Simulation summary

formula & symmetry & theory & result \\
\hline
Sc$_2$UO$_6$ & P4$_2$/mnm & DFT-r2SCAN & O 2p electron count per atom (filled states) 4.7; occupied O 2p band center relative to the valence band maximum -2.09 eV \\
Mn$_2$PdTe$_4$ & Fd$\bar{3}$m & r²SCAN+rVV10 & Mn 3d electron count per atom (filled states) 5.5; occupied Mn 3d band center relative to the Fermi level -3.47 eV; Pd 4d electron count per atom (filled states) 9.3; occupied Pd 4d band center relative to the Fermi level -2.82 eV; Te 5s electron count per atom (filled states) 1.8; occupied Te 5s band center relative to the Fermi level -11.59 eV \\
La3RhAg & P-1 & DFT-r2SCAN & La 5d electron count per atom (filled states) 2.2; occupied La 5d band center relative to the Fermi level -1.65 eV; La 4f electron count per atom (filled states) 0.2; occupied La 4f band center relative to the Fermi level -1.84 eV; Rh 4d electron count per atom (filled states) 8.2; occupied Rh 4d band center relative to the Fermi level -2.86 eV \\
Sc$_3$ZnC$_4$ & Immm & DFT-r2SCAN & Sc 3d electron count per atom (filled states) 1.9; occupied Sc 3d band center relative to the Fermi level -2.92 eV; Zn 3d electron count per atom (filled states) 9.9; occupied Zn 3d band center relative to the Fermi level -7.65 eV; C 2p electron count per atom (filled states) 3.4; occupied C 2p band center relative to the Fermi level -4.63 eV \\
BaPdZnAl & R3m & DFT-r2SCAN & Ba 5p electron count per atom (filled states) 6.0; occupied Ba 5p band center relative to the Fermi level -14.22 eV; Pd 4d electron count per atom (filled states) 9.5; occupied Pd 4d band center relative to the Fermi level -3.33 eV; Zn 3d electron count per atom (filled states) 10; occupied Zn 3d band center relative to the Fermi level -7.45 eV \\
Sc$_3$Pd$_2$In & P4/mmm & DFT-r2SCAN & In 5p electron count per atom (filled states) 2.5; occupied In 5p band center relative to the Fermi level -2.53 eV \\
SrRh$_6$SiAs$_3$ & P$\bar{6}$m2 & DFT-r2SCAN & As 4p electron count per atom (filled states) 3.5; occupied As 4p band center relative to the Fermi level -4.66 eV \\
AgCuAs2Se4 & Fmm2 & r²SCAN+rVV10 & Ag 4d electron count per atom (filled states) 9.8; occupied Ag 4d band center relative to the Fermi level -3.84 eV; Cu 3d electron count per atom (filled states) 9.7; occupied Cu 3d band center relative to the Fermi level -2.28 eV; As 4s electron count per atom (filled states) 1.9; occupied As 4s band center relative to the Fermi level -11.02 eV \\
Na$_3$Sc$_3$CrO$_8$ & R$\bar{3}$m & r²SCAN+U & Sc 3d electron count per atom (filled states) 1.2; occupied Sc 3d band center relative to the valence band maximum -2.87 eV; Cr 3d electron count per atom (filled states) 3.9; occupied Cr 3d band center relative to the valence band maximum -2.88 eV; O 2p electron count per atom (filled states) 5.0; occupied O 2p band center relative to the valence band maximum -2.39 eV \\
C$_8$H$_4$N$_2$S$_2$ & P2$_1$/c & r²SCAN+rVV10 & S 3p electron count per atom (filled states) 3.8; occupied S 3p band center relative to the valence band maximum -3.64 eV \\
BiWO$_2$ & R$\bar{3}$m & r²SCAN+U & Bi 6s electron count per atom (filled states) 1.9; occupied Bi 6s band center relative to the Fermi level -10.94 eV; Bi 6p electron count per atom (filled states) 2.4; occupied Bi 6p band center relative to the Fermi level -3.52 eV; W 5d electron count per atom (filled states) 3.9; occupied W 5d band center relative to the Fermi level -3.41 eV \\
CaBi$_2$S$_4$ & Pnma & r²SCAN+rVV10 & Bi 6s electron count per atom (filled states) 2.0; occupied Bi 6s band center relative to the valence band maximum -9.98 eV; Bi 6p electron count per atom (filled states) 2.2; S 3p electron count per atom (filled states) 4.9; occupied S 3p band center relative to the valence band maximum -2.29 eV \\
MoCr$_3$ & Fm$\bar{3}$m & DFT-r2SCAN & Mo 4d electron count per atom (filled states) 5.3; occupied Mo 4d band center relative to the Fermi level -2.81 eV; Cr 3d electron count per atom (filled states) 5.0; occupied Cr 3d band center relative to the Fermi level -2.45 eV \\
Cs3KNp2Se6 & C2/m & r²SCAN+rVV10 & Cs 5p electron count per atom (filled states) 6.0; occupied Cs 5p band center relative to the valence band maximum -8.44 eV; K 3p electron count per atom (filled states) 6.0; occupied K 3p band center relative to the valence band maximum -12.83 eV; Np 6d electron count per atom (filled states) 2.3; Np 5f electron count per atom (filled states) 3.9 \\
Y5Pt2Au2 & Cmce & DFT-r2SCAN & Y 4d electron count per atom (filled states) 2.0; occupied Y 4d band center relative to the Fermi level -2.43 eV; Pt 5d electron count per atom (filled states) 9.0; occupied Pt 5d band center relative to the Fermi level -3.72 eV; Au 5d electron count per atom (filled states) 9.6; occupied Au 5d band center relative to the Fermi level -5.13 eV \\
Hf2Ni2Ga & Cmmm & DFT-r2SCAN & Ga 4p electron count per atom (filled states) 2.5; occupied Ga 4p band center relative to the Fermi level -2.84 eV \\